Within DFT (r2SCAN), Ba$_3$CaO$_9$Pu$_2$ (P$\bar{3}$m1) is found to have a formation enthalpy of -3.2 eV atom⁻¹.

NaO$_3$RbSn (C2/c) was studied in DFT (r2SCAN), where its conduction-band effective mass equals 0.41 m0.

Within DFT (r2SCAN), Ag$_4$GeO$_5$ (I4) is found to have an average volume per atom of 13 Å3/atom.

Within DFT (r2SCAN), Ti4GeBi2 (I4/mcm) is found to have a minimum Ge–Ge interatomic distance of 2.51 angstrom, a NN Ti–Ge separation of 2.64 angstrom and a NN Ti–Bi separation of 2.89 angstrom.

Au$_2$NiO$_6$Sc (C2/c) was studied in r2SCAN+U, where its Ni spin moment magnitude (with SOC) equals 1.55 μB and its net μ$_{spin}$ (SOC) equals 1.04 μB per formula unit.

Cl$_8$Ga$_2$Pa (C2/m) was studied in r2SCAN+rVV10 shifted to the HSE06 gap, where its refractive index at 589 nm for light polarized along b equals 1.75, its refractive index (589 nm, 21° from c) equals 1.85 and its refractive index for 589 nm light polarised at an angle of 14° to the a-axis equals 1.87.

Within DFT (r2SCAN), Zr5Co2Ga (I4/mcm) is found to have a 4d orbital population per Zr atom (occupied states) of 3.1, a barycentre of the filled part of the Zr 4d band referenced to the Fermi energy of -1.87 eV, a 3d orbital population per Co atom (occupied states) of 7.8, a barycentre of the filled part of the Co 3d band referenced to the Fermi energy of -2.06 eV, a 4s orbital population per Ga atom (occupied states) of 1.2 and a barycentre of the filled part of the Ga 4s band referenced to the Fermi energy of -6.69 eV.

Cs3PbZn2F9 (P-3m1) was studied in hybrid DFT (HSE06), where its calculated E$_{gap}$ equals 5.6 eV.

Within DFT (r2SCAN), CePPuS (R3m) is found to have a NN Pu–P separation of 2.85 angstrom, a NN Pu–S separation of 2.87 angstrom and a NN Ce–P separation of 2.89 angstrom.

ErFe4Al9Si6 (P4_2/nmc) was studied in DFT (r2SCAN), where its formation enthalpy equals -0.3 eV atom⁻¹.

Within DFT (r2SCAN), LiNa$_3$O$_5$Ru (P$\bar{1}$) is found to have a 4d orbital population per Ru atom (occupied states) of 5.4, an occupied Ru 4d band centre relative to the VBM of -4.76 eV, a 2p orbital population per O atom (occupied states) of 5.0 and an occupied O 2p band centre relative to the VBM of -2.59 eV.

Within DFT (r2SCAN), MgPt$_2$Sc (Fm$\bar{3}$m) is found to have a formation enthalpy of -1.1 eV atom⁻¹.

SrNiGeSi2 (I4mm) was studied in DFT (r2SCAN), where its average interband dielectric loss factor ε″ over the 800–2500 nm band equals 33.

Within r2SCAN+rVV10, Hg$_3$O$_{12}$STe$_3$ (P$\bar{1}$) is found to have a NN S–O separation of 1.48 angstrom, a NN Te–O separation of 1.86 angstrom and a NN Hg–O separation of 2.09 angstrom.

Within DFT (r2SCAN), MgAg7Zn5 (Imm2) is found to have a product of resistivity and electron mean free path along the least favourable axis of 12.8 ×10⁻¹⁶ Ω m².

Ag$_7$La$_2$Mg$_{12}$ (P$\bar{6}$) was studied in DFT (r2SCAN), where its elastic stiffness constant C$_{11}$ equals 71.1 GPa, its elastic stiffness constant C$_{12}$ equals 37.8 GPa, its elastic stiffness constant C$_{13}$ equals 52.4 GPa, its elastic stiffness constant C$_{33}$ equals 56.5 GPa and its elastic stiffness constant C$_{44}$ equals 31.7 GPa.